Calculations on ZnAg2AsS4 (I-42m) with HSE06 hybrid DFT yield a formation enthalpy of -0.23 eV per atom.
With DFT (PBEsol), we obtain for Cu4PdSb (F-43m) (8 GPa) (remark: without LO-TO splitting) a top zone-centre optical mode of 370 1/cm.
Calculations on SnAuAgLi2S4 (I222) with r2SCAN meta-GGA (remark: without LO-TO splitting) yield a top zone-centre optical mode of 345 1/cm.
Calculations on FeIr5 (Cmmm) with HSE06 hybrid DFT yield a volume of 13.9 Å3/atom.